DFT results

Formula & Symmetry & System & Functional & Computed E$_{g}$ (direct) [eV] \\
\hline
BiSbSeTe$_{2}$ & R3m, rhombohedral & - & HSE06 hybrid DFT & 0.467 \\
SnSSe & Pm & sheet, 2 layers & HSE06@PBE & 1.567 \\
AgCl & - & (001) surface slab, ~11 Å thick, outermost Ag replaced by K & LDA (VWN) & 3.046 \\
ZrSiC2 & R3m & (11-20) surface, 9.9 Å film & PBE0@PBE & 2.309 \\
(11$\bar{2}$0)-oriented PbCdSeTe surface & R3m, rhombohedral & film thickness 8.5 Å & DFT-LDA & 1.190 \\
HfZrS$_{4}$ & P2/m, monoclinic & - & HSE06@PBE & 1.822 \\
(110)-oriented ScInN$_{2}$ surface & P4/mmm, tetragonal & film thickness 9.1 Å & r2SCAN meta-GGA & 0.999 \\
KNaH2 & P4/mmm & (110) surface, 7.7 Å film & DFT-LDA & 2.719 \\